Simulation summary

HSE run on Ca4MgSe5 (10-14) (space group No. 166), top layer Se (out of CaSe), then Ca (out of CaSe), Se (out of CaSe), Ca (out of CaSe) and MgSe, from the bulk band edges finished: CBM depth below vacuum = 3.2 eV
r²SCAN+U run on V2SiO5 (001) (space group No. 70), top layer a half-occupied layer of V, then 2 O, from the bulk band edges finished: CBM depth below vacuum = 4.0 eV
HSE run on LiVO(PO4) (space group No. 62), (101) surface plane, top layer O, then a half-occupied layer of Li and VO2, from the bulk band edges finished: CBM depth below vacuum = 3.7 eV
r²SCAN run on wurtzite-derived Mg2SbN3 (space group Cmc21), (110) surface, ending in MgSbN2 over MgN, from the bulk band edges finished: CBM depth below vacuum = 3.7 eV
HSE run on Ag2F5 (space group P-1), (1-10) surface, ending in F over F and Ag2F2, from the bulk band edges finished: CBM depth below vacuum = 7.3 eV
r²SCAN run on Sr2ZnF6 (011) (space group No. 64), top layer ZnF2 (out of Zn2F6), then a half-occupied layer of Sr, 3 F, a half-occupied layer of Sr and Zn2F6, from the bulk band edges finished: CBM depth below vacuum = 1.1 eV
HSE run on CsNO3 (space group P31), (10-10) surface, ending in O over O and O, from the bulk band edges finished: CBM depth below vacuum = 1.7 eV
r²SCAN+rVV10 run on Ho7PtI12 (31-42) (space group No. 148), top layer Ho, then Ho5PtI12, from the bulk band edges (remark: 4f levels left out) finished: CBM depth below vacuum = 3.2 eV
r²SCAN+U run on CoHfF6 (01-12) (space group No. 166), top layer a half-occupied layer of F, then CoHfF4, from the bulk band edges finished: CBM depth below vacuum = 4.1 eV
HSE run on Ga2Si2O7 (010) (space group No. 14), top layer 2 O, then Ga, from the bulk band edges finished: CBM depth below vacuum = 3.4 eV
r²SCAN+rVV10 run on Bi2Se3 (001) (space group No. 12), top layer 2 Se, then Bi, from the bulk band edges finished: CBM depth below vacuum = 5.2 eV
r²SCAN run on TlF3 (031) (space group No. 62), top layer 0.5 F (out of 2 F), then a half-occupied layer of F, 0.5 F (out of 2 F), a half-occupied layer of Tl, a half-occupied layer of Tl, 1.5 F (out of 2 F), a half-occupied layer of F, F, 1.5 F (out of 2 F) and Tl, from the bulk band edges finished: CBM depth below vacuum = 8.5 eV
HSE run on RbEr2Cu3S5 (001) (space group No. 63), top layer S, then Er, from the bulk band edges (remark: 4f levels left out) finished: CBM depth below vacuum = 2.4 eV
r²SCAN run on CaSnSiO5 (100) (space group No. 15), top layer O, then O and CaSnSiO, from the bulk band edges finished: CBM depth below vacuum = 2.9 eV
r²SCAN+rVV10 run on Sn2(BF4)F3 (001) (space group No. 62), top layer Sn, then F, from the bulk band edges finished: CBM depth below vacuum = 2.1 eV
HSE run on α-Cu2P2O7 (110), top layer 3 O, then Cu, from the bulk band edges finished: CBM depth below vacuum = 3.7 eV
HSE run on Ba7Fe(BO3)6 (100) (space group No. 2), top layer Ba, then 2 O, from the bulk band edges finished: CBM depth below vacuum = 3.6 eV
r²SCAN run on PtSi3P2 (space group P1), (014) surface, ending in Si0.5P0.5 (out of PtSi3P2) over PtSi3P2, from the bulk band edges finished: CBM depth below vacuum = 4.8 eV
HSE run on ordered ZnSe0.75S0.25 (11-20) (space group No. 160), top layer Zn4Se3S, then Zn4Se3S, from the bulk band edges finished: CBM depth below vacuum = 3.8 eV
HSE run on BaRh2Si9 (001) (space group No. 15), top layer Si, then 2 Si, from the bulk band edges finished: CBM depth below vacuum = 4.1 eV
HSE run on C4H7InO5 (110) (space group No. 63), top layer H, then 2 H, C, CH, HO2 and C, from the bulk band edges finished: CBM depth below vacuum = 0.9 eV
r²SCAN run on Mg6MnS8 (space group Fm-3m), (100) surface, ending in Mg2MnS4 over S, from the bulk band edges finished: CBM depth below vacuum = 4.9 eV
HSE run on half-Heusler NbRuSb (space group F-43m), (111) surface, ending in Nb over Ru, from the bulk band edges finished: CBM depth below vacuum = 3.0 eV
r²SCAN+rVV10 run on YI3 (0001) (space group No. 148), top layer 3 I, then 2 Y, from the bulk band edges finished: CBM depth below vacuum = 3.6 eV